First-principles data

1. tetragonal intermetallic MgTi4Ni5 (P4/mmm): r2SCAN CIELAB lightness 70, CIELAB a* -3, CIE b* -10, C*ab 11
2. trigonal ytterbium manganese antimonide (YbMn2Sb2) (P-3m1): r2SCAN+rVV10 CIELAB lightness 69, CIELAB a* 0.00, CIE b* -3, C*ab 3
3. monoclinic intermetallic La3Mg7Pd4 (C2/m): r2SCAN CIELAB lightness 83, CIELAB a* 0.00, CIE b* 8, C*ab 8
4. orthorhombic niobium iridium nitride (Nb3IrN) (Cmcm): r2SCAN CIELAB lightness 80, CIELAB a* 1, CIE b* 2, C*ab 2